First-principles data

- YGaN2 (P4/mmm): GGA-PBEsol shear modulus (Hill average) 106.0 GPa, Young's modulus (Hill average) 262.9 GPa, elastic constant C11 327.6 GPa, elastic constant C12 70.62 GPa, elastic constant C13 104.9 GPa, elastic constant C33 300.4 GPa